Computed values

Task: estimate the DFT-r2SCAN result for Pd2Ag3Au4 (C2/m).
Answer: mean atomic volume 17 A^3/atom

Task: estimate the r2SCAN+rVV10 result for CH5O3P (P21/c).
Answer: mean atomic volume 9 A^3/atom